| crystal | case | theory | remark | Gibbs energy change under standard-state conditions at 25 °C [kJ/mol] |
|---|---|---|---|---|
| aqueous conversion of [Co(C2H7NO)(H2O)4]²⁺ (octahedral, quartet, ligand bound by 1 alcohol OH and 1 amine N, protonated at coordinated alcohol O) to [Co(C2H7NO)(H2O)5]²⁺ (octahedral, quartet, ligand bound by 1 amine N, protonated at alcohol O) | balanced by liquid water; ligand, in any protonation state: ethanolamine | LC-ωPBE-D3(BJ)/SMD//B3LYP-D4 with no outer waters | not checked against measurements | 26.3 |
| aqueous conversion of [Ni(HO2)(OH)(H2O)4] (octahedral, triplet, ligand bound by 1 O, protonated at O) to [Ni(HO2)(OH)(H2O)3] (square pyramidal, triplet, ligand bound by 1 O, protonated at O) | balanced by liquid water; ligand, in any protonation state: peroxide | PBE0-D3(BJ)/SMD//B3LYP-D4 with no outer waters | not checked against measurements | 11.9 |
| the aqueous conversion of [NbOCl(OH)2(H2O)2] (distorted octahedral, singlet) to [NbOCl(OH)2(H2O)] (trigonal bipyramidal, singlet) | balanced by liquid water | r²SCAN-D4/SMD//B3LYP-D4 with no outer waters | not checked against measurements | 19.3 |
| aqueous conversion of [Ni(C3H2O4)(OH)(H2O)3]⁻ (octahedral, triplet, ligand bound by 2 carboxyl O) to [Ni(C3H2O4)(OH)(H2O)4]⁻ (octahedral, triplet, ligand bound by 1 carboxyl O) | balanced by liquid water; ligand, in any protonation state: malonate | PBE0-D3(BJ)/SMD//B3LYP-D4 with no outer waters | not checked against measurements | 10.4 |
| aqueous conversion of [Si(C2H2O3)(OH)2(H2O)] (trigonal bipyramidal, singlet, ligand bound by 1 alcohol O and 1 carboxyl O) to [Si(C2H3O3)(OH)3] (tetrahedral, singlet, ligand bound by 1 alcohol O, protonated at carboxyl O) | balanced by liquid water; ligand, in any protonation state: glycolate | LC-ωPBE-D3(BJ)/SMD//B3LYP-D4 with no outer waters | not checked against measurements | -11.4 |
| aqueous conversion of [In(NH2OH)(OH)(H2O)4]²⁺ (octahedral, singlet, ligand bound by 1 O on N, protonated at amine N) to [In(NH2OH)(OH)(H2O)4]²⁺ (octahedral, singlet, ligand bound by 1 amine N, protonated at O on N) | ligand, in any protonation state: hydroxylamine | r²SCAN-D4/SMD//B3LYP-D4 with no outer waters | not checked against measurements | 14.1 |
| the aqueous conversion of [Ag(SO4)(H2O)3]⁻ (distorted tetrahedral, singlet, ligand bound by 1 sulfuryl O) to [Ag(SO4)(H2O)2]⁻ (T-shaped, singlet, ligand bound by 1 sulfuryl O) | balanced by liquid water; ligand, in any protonation state: sulfate | r²SCAN-D4/SMD//B3LYP-D4 with no outer waters | not checked against measurements; a structure keeps a stray imaginary mode | 0.7 |
| aqueous conversion of [ZrCl2(H2O)6]²⁺ (dodecahedral, singlet) to [ZrCl2(H2O)5]²⁺ (pentagonal bipyramidal, singlet) | equation balanced using liquid H2O | r²SCAN-D4/SMD//B3LYP-D4 with no outer waters | not checked against measurements | 2.8 |
| the aqueous conversion of [Zn(NH2OH)(OH)(H2O)4]⁺ (octahedral, singlet, ligand bound by 1 amine N, protonated at O on N) to [Zn(NH2OH)(OH)(H2O)2]⁺ (tetrahedral, singlet, ligand bound by 1 amine N, protonated at O on N) | balanced by liquid water; ligand, in any protonation state: hydroxylamine | LC-ωPBE-D3(BJ)/SMD//B3LYP-D4 with no outer waters | not checked against measurements | -6.4 |
| transformation of the [ScF₃(H₂O)₃] octahedron into the [ScF₃(H₂O)₂] trigonal bipyramid in water (spin multiplicity 1 for both) | equation balanced using liquid H2O | r²SCAN-D4/SMD//B3LYP-D4 with no outer waters | not checked against measurements | 18.3 |
| aqueous conversion of [Ti(H2O)6]³⁺ (octahedral, doublet) to [Ti(H2O)7]³⁺ (capped trigonal prismatic, doublet) | equation balanced using liquid H2O | LC-ωPBE-D3(BJ)/SMD//B3LYP-D4 with no outer waters | not checked against measurements | 26.6 |
| aqueous conversion of [Zr(HPO4)(H2PO4)(OH)(H2O)4] (pentagonal bipyramidal, singlet, ligand bound by 2 phosphoryl O, protonated at phosphoryl O ×3) to [Zr(HPO4)(H2PO4)(OH)(H2O)3] (pentagonal bipyramidal, singlet, ligand bound by 3 phosphoryl O, protonated at phosphoryl O ×3) | balanced by liquid water; ligand, in any protonation state: phosphate | r²SCAN-D4/SMD//B3LYP-D4 with no outer waters | not checked against measurements | -12.4 |